DFT results

Compound, Symmetry, System, Functional, Result
LiRh2Zn3, Cmmm, -, r2SCAN+rVV10, elongation of the Wulff shape 1.05; flatness of the crystal's equilibrium form 1.218; proportion of the equilibrium particle surface occupied by the dominant facet type 31 %; average surface energy γ_avg of the Wulff particle 1.72 J/m^2; nanoparticle formation energy (size 5 nm) -0.257 eV/atom; Wadell sphericity of the Wulff polyhedron 0.94
GaAl2P3, Cc, -, an optimally tuned hybrid (PBE-based), tuned SR EXX fraction 26.5 %; spread of the Wannier function used for tuning 2.78 Å²
Li2Sn, Cmcm, -, r2SCAN meta-GGA, theoretical band gap 0.00 eV
Ti2GeSi, P21/m, (011) surface, r2SCAN meta-GGA, work function Φ 4.07 eV
AuTeSe, P2/c, -, r2SCAN+rVV10, shear modulus 25 GPa; Young modulus 63 GPa
ScZr2Sn(110) surface, Cmcm, -, r2SCAN meta-GGA, surface energy per unit area 1.41 J/m^2
MoO(PO4), Cc, -, "r2SCAN+U, with faces that a learned potential relaxed and DFT didn't", energy of formation of a 5 nm nanocrystal based on surface slabs optimised with an ML potential instead of DFT -2.124 eV/atom
LiNb2Te4, P3m1, -, r2SCAN meta-GGA, enthalpy of formation -0.63 eV/atom